Calculations on HfSiO4 [Pmmm] with MACE-MPA-0 (machine-learned potential) yield a max. Γ phonon freq. (computed cell) of 938.6 cm-1.
Calculations on the (100) surface of GeSiO4 [P21] (8.8 Å film) with GGA-PBE yield an E_vac − E_VBM of 8.37 eV.